First-principles data

formula; case; theory; remark; result
decomposition of surface-bound C₂H₅ to surface-bound C₂H₄ and hydrogen adatom on Rh(100); -; r2SCAN+rVV10//rev-vdW-DF2; not checked against measurements; reaction energy for separately adsorbed reactants and products -0.48 eV
the reaction SiHF* → SiH* + F* on Ir(100); -; rev-vdW-DF2; not checked against measurements; reaction energy for separately adsorbed reactants and products 0.20 eV
hydroxylated α-cristobalite SiO₂(101) with 4.9 single silanols per nm²; "reaction O-H* + Co(iPr-amd)2 → O-Co(iPr-amd)* + HiPr-amd (first ligand exchange; iPr-amd = N,N'-diisopropylacetamidinato), 1.63 nm² cell"; ωB97M-V//r2SCAN+rVV10; not checked against measurements; "reaction energy with both reactants and products at infinite separation -0.62 eV; reaction energy from separated reactants to adsorbed products, before desorption -2.07 eV; E_des of the gaseous product 1.45 eV"
CH₃CH₂OH* → CH₃CHOH* + H* on Ru(0001) at a DMPD precoverage of 1.3 nm⁻²; 1.59 nm² cell, dmpd: 2,4-dimethylpentadienyl; optB88-vdW//rev-vdW-DF2; not checked against measurements; reaction energy for separately adsorbed reactants and products -0.02 eV
Si(110) with a full layer of F, one on each top Si atom; etch step Br(g) → Br (on its neighbour Si), with the surface's Si-Si parted (the first reaction of Br• near the Si-Si chain bond of (*Si)(*SiF)2SiF), 1.25 nm² cell; HSE06-D3(BJ)//r2SCAN+rVV10 with a CCSD(T) cluster correction; "not checked against measurements; without the halogen atom's spin-orbit coupling"; reaction energy from the separated reactants to the product -1.05 eV
the reaction Al(acac)(CH3)2* → Al(CH3)2* + acac* on Al/Cu-terminated θ-CuAl2(101); acac: acetylacetonate; optB88-vdW//rev-vdW-DF2; this method puts whole depositions too far uphill; reaction energy for separately adsorbed reactants and products 0.45 eV
the reaction MoBr2* → MoBr* + Br* on Si-terminated hexagonal MoSi2(10-11); -; optB88-vdW//rev-vdW-DF2; "this method puts whole depositions too far uphill; the surface itself rearranges"; reaction energy for separately adsorbed reactants and products -0.36 eV
Hf(NH)I₄(ads) → HfI₄(ads) + NH(ads) on mixed-terminated (Hf/N) HfN(100); -; rev-vdW-DF2; this method puts whole depositions too far uphill; reaction energy for separately adsorbed reactants and products 0.81 eV